First-principles data

Ca2FeOsO6 (P21/c) by a learned potential, harmonic, on a structure that the potential relaxed and DFT didn't -> lowest zone-center optical phonon frequency (MLIP, imaginary shown as negative) 67 cm⁻¹, maximum phonon frequency at Γ from a machine-learned interatomic potential (no NAC) 788 cm⁻¹, lowest cell-doubling zone-boundary phonon frequency (MLIP, imaginary modes shown as negative) 39 cm⁻¹, imaginary soft-mode frequency from an ML potential (most negative value, 0 if none) 0 cm⁻¹, highest phonon frequency from a machine-learned interatomic potential 788 cm⁻¹, average phonon frequency from a machine-learning interatomic potential 340 cm⁻¹
Na3Cu2NbO6 (sodium copper niobium oxide) (C2/m, no. 12) by a learned potential, harmonic, on a structure that the potential relaxed and DFT didn't -> lowest zone-center optical phonon frequency (MLIP, imaginary shown as negative) 58 cm⁻¹, maximum phonon frequency at Γ from a machine-learned interatomic potential (no NAC) 716 cm⁻¹, lowest cell-doubling zone-boundary phonon frequency (MLIP, imaginary modes shown as negative) 50 cm⁻¹, imaginary soft-mode frequency from an ML potential (most negative value, 0 if none) 0 cm⁻¹, highest phonon frequency from a machine-learned interatomic potential 726 cm⁻¹, average phonon frequency from a machine-learning interatomic potential 317 cm⁻¹
SrCaPb2O6 (strontium calcium lead oxide) (R3, no. 146) by a learned potential, harmonic, on a structure that the potential relaxed and DFT didn't -> lowest zone-center optical phonon frequency (MLIP, imaginary shown as negative) 103 cm⁻¹, maximum phonon frequency at Γ from a machine-learned interatomic potential (no NAC) 583 cm⁻¹, lowest cell-doubling zone-boundary phonon frequency (MLIP, imaginary modes shown as negative) 45 cm⁻¹, imaginary soft-mode frequency from an ML potential (most negative value, 0 if none) 0 cm⁻¹, highest phonon frequency from a machine-learned interatomic potential 598 cm⁻¹, average phonon frequency from a machine-learning interatomic potential 300 cm⁻¹
Li2CuTiO4 (lithium copper titanium oxide) (C2/m, no. 12) by a learned potential, harmonic, on a structure that the potential relaxed and DFT didn't -> lowest zone-center optical phonon frequency (MLIP, imaginary shown as negative) -36 cm⁻¹, maximum phonon frequency at Γ from a machine-learned interatomic potential (no NAC) 654 cm⁻¹, lowest cell-doubling zone-boundary phonon frequency (MLIP, imaginary modes shown as negative) -36 cm⁻¹, imaginary soft-mode frequency from an ML potential (most negative value, 0 if none) -36 cm⁻¹, highest phonon frequency from a machine-learned interatomic potential 766 cm⁻¹